Calculations on trigonal Li4SSe3 [No. 156] with DFT (PBEsol) yield a volume of 18.0 Å³ per atom.
With r2SCAN meta-GGA, we obtain for tetragonal CdMg2O4Zn [No. 82] a volume of 12.8 Å³ per atom.
With DFT (PBEsol), we obtain for Sc3C2 [P-3m1] a volume of 16.1 Å³ per atom.
Calculations on hexagonal CVZr2 [No. 187] with SevenNet-0 (machine-learned potential) yield a volume of 16.5 Å³ per atom.
With HSE06 hybrid DFT, we obtain for cubic Cs2O6OsSr [No. 225] a volume of 16.9 Å³ per atom.
With r²SCAN-L, we obtain for pyrite-type GeN2 (+0.5% biaxial strain in the (001) plane) a volume of 8.7 Å³ per atom.
With BLYP, we obtain for tetragonal CuMg2Ta [No. 139] a volume of 18.0 Å³ per atom.
Calculations on monoclinic AgNaO2 [No. 12] with DFT (PBEsol) yield a volume of 13.0 Å³ per atom.